formula  case  theory  remark  result
gas-phase reaction TaHF4 → TaHF3 + F  -  a collision-limit estimate on CCSD(T)//PBE0-D3(BJ)  not checked against measurements  maximum possible log10 k∞ at 200 °C, k∞ in s⁻¹ -47.3; maximum possible log10 k∞ at 300 °C, k∞ in s⁻¹ -35.9; maximum possible log10 k∞ at 400 °C, k∞ in s⁻¹ -28.0
gas-phase reaction TiCl3(OEt) → TiCl3 + OEt  -  a collision-limit estimate on ωB97M-V//PBE0-D3(BJ)  not checked against measurements; unsure, as CCSD(T) disagrees  maximum possible log10 k∞ at 200 °C, k∞ in s⁻¹ -21.6; maximum possible log10 k∞ at 300 °C, k∞ in s⁻¹ -14.5; maximum possible log10 k∞ at 400 °C, k∞ in s⁻¹ -9.4
gas-phase reaction AsF3 → AsF2 + F  -  a collision-limit estimate on r²SCAN-D4//PBE0-D3(BJ)  not checked against measurements  maximum possible log10 k∞ at 200 °C, k∞ in s⁻¹ -35.8; maximum possible log10 k∞ at 300 °C, k∞ in s⁻¹ -26.5; maximum possible log10 k∞ at 400 °C, k∞ in s⁻¹ -20.0
gas-phase reaction TiCl(NH2)3 → Ti(NH2)3 + Cl  -  a collision-limit estimate on CCSD(T)//PBE0-D3(BJ)  not checked against measurements  maximum possible log10 k∞ at 200 °C, k∞ in s⁻¹ -31.5; maximum possible log10 k∞ at 300 °C, k∞ in s⁻¹ -23.0; maximum possible log10 k∞ at 400 °C, k∞ in s⁻¹ -17.1
gas-phase reaction Hf(OMe)4(thf) → Hf(OMe)4 + THF  thf: tetrahydrofuran  a collision-limit estimate on r²SCAN-D4//PBE0-D3(BJ)  not checked against measurements  maximum possible log10 k∞ at 200 °C, k∞ in s⁻¹ 12.6
the gas-phase reaction YI → Y + I  -  a collision-limit estimate on CCSD(T)//PBE0-D3(BJ)  not checked against measurements; the program warned about an electronic state  maximum possible log10 k∞ at 200 °C, k∞ in s⁻¹ -25.2; maximum possible log10 k∞ at 300 °C, k∞ in s⁻¹ -18.2; maximum possible log10 k∞ at 400 °C, k∞ in s⁻¹ -13.3
gas-phase reaction GaF3(py) → GaF3 + pyridine  py: pyridine  a collision-limit estimate on r²SCAN-D4//PBE0-D3(BJ)  not checked against measurements  maximum possible log10 k∞ at 200 °C, k∞ in s⁻¹ -1.0; maximum possible log10 k∞ at 300 °C, k∞ in s⁻¹ 2.2; maximum possible log10 k∞ at 400 °C, k∞ in s⁻¹ 4.5
gas-phase reaction [Al(iBu)3]2 → 2 Al(iBu)3  -  a collision-limit estimate on ωB97M(2)//PBE0-D3(BJ)  not checked against measurements; at the collision or kT/h limit  maximum possible log10 k∞ at 200 °C, k∞ in s⁻¹ 13.0